Simulation summary

O diffusion along the Σ9 (114)[1-10] symmetric tilt grain boundary in bcc W by GGA-PBEsol (remark: the same calculation in r2SCAN missed its lab check) -> E(substitutional O) − E(most stable O state there) 1.16 eV, E(O_i) − E(most stable O state there) 0.00 eV
O diffusion along the coincidence interface of Ir(111) with N-terminated wurtzite AlN(000-1), 4:3 supercell match, relative rotation 30°, with the strain (1% and 1%) applied to AlN by GGA-PBEsol (remark: the same calculation in r2SCAN missed its lab check; an idealized interface) -> E(substitutional O) − E(most stable O state there) 0.98 eV
oxygen diffusion along the CSL heterointerface of Ru(0001) and N-terminated TiN(111), 16:13 supercell match, relative rotation 13.9°, with the strain (0.3% and 0.3%) applied to TiN by r²SCAN (remark: this method missed its lab check; an idealized interface) -> E(substitutional O) − E(most stable O state there) 0.00 eV